Computed values

formula; space group; system; functional; remark; result
PbMg2SiP4; I-4; -; DFT-PBEsol; -; me* 0.34 m_0
Au6NiMg; P4/mmm; -; rev-vdW-DF2; -; density of electronic states g(E) within roughly 0.4 eV on either side of the Fermi level 0.486 states/eV per atom
SnGe3SeTe3; Pm; -; DFT (r2SCAN); -; "theoretical largest spacing between adjacent energy levels near the Fermi level 0.471 eV; theoretical energy separation between the highest filled and lowest empty states 0.471 eV"
CaCuF5; C2/c; Sc substituting for Ca, 1 in 4; WC; "not the ground state; doubtful: the moment doesn't fit the electron count, so bands are partly filled on this k-mesh"; "total magnetization of the cell 5.998 μ_B; maximum spin magnetic moment on a single atom 0.924 μ_B"
Mg3AgCu2; P4/mmm; neutral C interstitial, 24-atom cell; hybrid DFT (HSE06); -; density of electronic states g(E) within roughly 0.4 eV on either side of the Fermi level 0.250 states/eV per atom
MoMg3N3; Cmcm; -; DFT-PBEsol; -; "density of electronic states g(E) within roughly 0.4 eV on either side of the Fermi level 0.162 states/eV per atom; GH 81.27 GPa; isotropic Young's modulus in the Voigt–Reuss–Hill (VRH) scheme 200.2 GPa; Voigt-Reuss-Hill Poisson ratio ν_VRH 0.232; vL (polycrystal) 7.320 km s⁻¹; vt (polycrystal) 4.325 km s⁻¹"
WHfSi; Pnma; Ga_Si defect, 1 out of 8; PET-OMAD-S (machine-learned potential); -; substitution energy E_sub 1.0 eV
ε-Ni3N; -; Va_N^{0} defect, 24 atoms/cell; hybrid DFT (HSE06); -; density of electronic states g(E) within roughly 0.4 eV on either side of the Fermi level 0.435 states/eV per atom
BaAgSbSe3; P21/m; -; DFT (r2SCAN); -; theoretical energy band gap 0.8 eV
SnV4C2Se; P-6m2; (11-20) surface, thickness t = 6.2 Å; DFT (r2SCAN); -; surface formation energy 1.9 J m⁻²
Pd3Pt2Ba8; C2/m; Va_Pd^{0} defect (site 1 of 2), 26 atoms per supercell, pure elements as reference; optB88-vdW; doubtful: it includes the strain energy of another functional's geometry; ΔEf 0.6 eV
Sn3Ge5Se5Te3; Cm; As_Se defect (site 1 of 4), 1 out of 10; TM; doubtful: it includes the strain energy of another functional's geometry; substitution energy E_sub 1.3 eV